Compound  System  Theory  Remark  Lower bound on the wavenumber of the unstable (imaginary) mode at the TS [cm^-1]
α-SiO2 (cristobalite) (101) with 4.9 surface Si-CH3 moieties per nm²  etch step (*O)3Si(CH3) + HF(g) → (*O)2SiF(CH3) + *OH (HF breaking the Si-O back bond), cell area 1.63 nm²  r2SCAN+rVV10  the saddle covers only a later part of the step; so low a frequency is only rough  92